Calculated properties

Compound & Space group & System & Functional & Remark & IP [eV] \\
\hline
Ga$_2$TeS & - & isolated sheet & DFT-PBEsol & - & 5.50 \\
CsAuF6 & R-3 & (11-20) surface, 4.0 Å film & DFT-PBEsol & - & 8.51 \\
GeTiSe$_3$ & R-3, #148 & isolated sheet, 2L & DFT-r2SCAN & - & 5.33 \\
VCdO$_3$ (100) & Pnma, #62 & d$_{slab}$ = 7.1 Å & r2SCAN+D3(BJ) & - & 3.89 \\
CdMgSe$_2$ (11-20) & R-3m, #166 & d$_{slab}$ = 7.9 Å & LAK & - & 5.37 \\
Ga$_3$In$_2$P$_5$ (100) & I-4m2, #119 & d$_{slab}$ = 7.9 Å & optB88-vdW & - & 5.43 \\
AlIn$_2$P$_3$ (110) & Cmc2$_1$, #36 & d$_{slab}$ = 11.9 Å & mBEEF & - & 5.86 \\
ScSbS$_3$ & P2$_1$/m, #11 & isolated sheet, 2L & EV93 & - & 5.29 \\
TaGaO$_4$ (110) & I4$_1$md, #109 & d$_{slab}$ = 11.6 Å & DFT-HSE06 & - & 9.18 \\
Ga$_2$NP (110) & Pmc2$_1$, #26 & d$_{slab}$ = 6.1 Å & DFT-PBEsol & - & 5.58 \\
rhombohedral Cd5SSeTe3 & #160 & (11-20) surface plane, 4.4 Å film & DFT-HSE06 & - & 6.08 \\
BaCu2Se2 & P-3m1 & (11-20) surface, 10.4 Å film & DFT (LDA) & - & 3.65 \\
Mg2Pb3S3Se2 & R3m & (11-20) surface, 8.1 Å film & HISS+SOC & doubtful: the cells may differ in a second way, such as a distortion that only some of them made, so their differences needn't come from the stated change & 5.78 \\
CoCuBaF$_6$ (100) & C2, #5 & d$_{slab}$ = 8.4 Å & DFT-HSE06 & doubtful & 7.20 \\
Sn$_2$S$_3$Se & C2/m, #12 & isolated sheet, 2L & rev-vdW-DF2 & - & 6.39 \\
Tl2ReCl6 & Fm-3m & (111) surface, 5.6 Å film & DFT-HSE06 & not the ground state & 6.81 \\